Calculated properties

We ran DFT (PBE) on Ge₂TeSe (Pmc2₁) (remark: doubtful: it includes the strain energy of another functional's geometry) and found that its heat of formation is -0.12 eV atom⁻¹.

When SnCdO₂ (Pm) is calculated with DFT-LDA (remark: doubtful: it includes the strain energy of another functional's geometry), the heat of formation is -1.17 eV atom⁻¹.